r2SCAN run on La₂Te₄SO₁₄ in P1̄, #2 finished: elastic constant (C11) = 132 GPa, elastic constant (C12) = 23.5 GPa, elastic constant (C13) = 18.1 GPa, elastic constant (C22) = 57.1 GPa, elastic constant (C23) = 35.9 GPa, elastic constant (C33) = 60.7 GPa
r2SCAN+rVV10 run on Ca5Sb3O in I4/mcm finished: plasma frequency = 2.20 eV, rms Fermi velocity = 3.97 ×10⁵ m/s, resistivity times mean free path = 44.0 ×10⁻¹⁶ Ω m², lowest plasma frequency = 0.21 eV, highest plasma frequency = 2.69 eV, resistivity times mean free path along best axis = 29.5 ×10⁻¹⁶ Ω m²
r2SCAN run on SrCu₆Sb₂ in P4/mmm, #123 finished: volume = 18 Å³/atom
r2SCAN+rVV10 shifted to the HSE06 gap run on CeP₂O₆F₂ in P3̄m1, #164 finished: refractive index at long wavelengths = 1.75, electronic permittivity = 3.05, refractive index at 589 nm = 1.81, birefringence at long wavelengths = 0.142, birefringence at 589 nm = 0.177, Abbe number = 13
r2SCAN+rVV10 run on CuC₃NH₄I in P1̄, #2 finished: quadrupole coupling size (Cu) = 26.5 MHz, highest NQR line (Cu) = 13.6 MHz, field gradient Vzz (I) = 25.9 ×10²¹ V/m², field gradient's asymmetry (I) = 0.63, quadrupole coupling size (I) = 430 MHz, highest NQR line (I) = 121 MHz
r2SCAN run on Ca2In3Sn in Pmm2 finished: absorption of a small sphere in water (400 to 700 nm) = 16 μm²/μm³, absorption of a small sphere in water (700 to 1350 nm) = 3.9 μm²/μm³
r2SCAN run on Ruddlesden–Popper Li₂SrNb₂O₇ in Cmcm, #63 finished: shear modulus = 77.3 GPa, Young's modulus = 191 GPa, Poisson ratio = 0.24, density = 4.71 g/cm³, hydrostatic bulk modulus = 110 GPa, universal anisotropy index = 0.75
r2SCAN run on Hf2ZrCoCu2Al3 in Amm2 finished: nearest neighbours (Cu–Al) = 2.48 Å, nearest neighbours (Co–Al) = 2.52 Å, nearest neighbours (Hf–Co) = 2.60 Å, nearest neighbours (Zr–Co) = 2.64 Å